Q: What does r2SCAN0 give for Hf7RuO16 (#225)?
A: The V/N is 10.5 Å^3/atom.

Q: What does r2SCAN+rVV10 give for Sc2Hf2N3 (#12)?
A: The crystal elongation from the Wulff construction is 1.02, the flatness of the minimum-surface-energy crystal shape is 1.09, the area fraction of the dominant facet family in the Wulff shape is 61.4 %, the area-weighted mean surface energy from the Wulff construction is 1.89 J/m², the E_f of a 5 nm nanoparticle is -1.643 eV atom⁻¹ and the sphericity of the Wulff shape is 0.84.

Q: What does HSE06+D3 give for Cu2InAlSe4 (#82)?
A: The calculated band gap is 1.66 eV.

Task: estimate the the study of adsorption in HSE06 (starting from r2SCAN's structures) result for the (201) surface of Nb2CuSi2 (P4/mbm).
Answer: HSE06 adsorption energy of O -0.973 eV